Simulation summary

We ran DFT (PBE) on the Co-Be compound CoBe in Pm-3m, cubic and found that its largest atomic moment is 0.40 μB, its magnetisation is 0.25 T, its size of the spin polarisation at Fermi level is 59 % and its lead of parallel spins over the best other order is 9 meV per magnetic atom.